DFT results

MnRu$_{4}$Si$_{2}$V in R$\bar{3}$m, rhombohedral / r2SCAN / interband imaginary permittivity ε″ at 3 eV 27 / interband imaginary permittivity ε″ at 5 eV 11